The band of the antisymmetric N-H stretch of weakly hydrogen-bonded NH2 bonded to Al (6 modes per cell) at the reacting site before the step N-H* + HfCl4 → N-HfCl3* + HCl on (10-10) face of AlN whose topmost Al atoms each carry one NH2 and whose topmost N atoms each carry one H (0.9 nm² cell) was studied in HSE06-D3(BJ), where its harmonic freq. (intensity-weighted avg.) equals 3605 cm-1. The band of the torsion of OH bonded to Hf (the lower in wavenumber of 2 such; one mode per cell) at the reacting site after the step O-H* + HfI4 → O-HfI3* + HI on hydroxylated m-HfO2(-111) with 2.3 terminal and 2.3 bridging OH groups per nm² (1.3 nm² cell) was studied in PBEsol (remark: such values missed their lab check in r2SCAN+rVV10; the product may have lower forms; less sure, as it couples to atoms that were held), where its harmonic vibrational wavenumber ν̃ equals 451 cm-1.